First-principles data

With rigid-ion Morse (force field), we obtain for ilmenite-type SnMgO₃ (remark: without LO-TO splitting) a highest phonon wavenumber at q = 0 (without LO–TO splitting) of 751 cm-1.
Calculations on MgYCu2Si2 (P-3m1) with SCAN yield a calculated band gap of 0.00 eV.
With PBEsol, we obtain for AlNb₃C (Pm3̄m) (remark: without LO-TO splitting) a highest phonon wavenumber at q = 0 (without LO–TO splitting) of 692 cm-1.
With PBEsol, we obtain for pyrite-type SiN₂ (+2.4% biaxial strain in the (001) plane, other dimensions held) (remark: without LO-TO splitting) a highest phonon wavenumber at q = 0 (without LO–TO splitting) of 978 cm-1.
Calculations on GaN with HSE06 yield a calculated band gap of 3.20 eV. Experiment gives it a band gap of 3.4 eV (wurtzite, at Γ).
With PBEsol, we obtain for Pt₄Ru (R3̄m) a B0 of 298 GPa.
With PBEsol, we obtain for LiBGeO4 (I-4) a heat of formation of -2.18 eV per atom.
With r²SCAN, we obtain for K₃SbTe₃ (R3m) a min. optical phonon freq. at Γ (imag. as negative) of 45.32 cm-1.
Calculations on ordered Na₀.₅K₀.₅Se₀.₅S₀.₅ (P3m1) with HSE06 yield a mass density of 2.453 g/cm³, an avg. NN distance rNN of 2.712 Å, a lattice parameter a of 4.973 Å, a length of lattice vector c of 5.474 Å and an average distance from the Na site to its 6 nearest neighbors of 3.284 Å.
Calculations on ordered Ba₀.₅Sr₀.₅CuSF (P4mm) (+3.6% shear strain between [110] and [001]) with r²SCAN yield a min. optical phonon freq. at Γ (imag. as negative) of 56.45 cm-1, a mean clamped-ion dielectric constant of 5.009 and a static refractive index n(0) averaged over directions of 2.238.
Calculations on ZrCu5 (P6/mmm) with r²SCAN yield a cell volume per atom of 13.6 A^3/atom.
Calculations on TaYAs (I4/mmm) with r²SCAN yield a DOS within ~0.2 eV of EF of 0.562 states/eV per atom.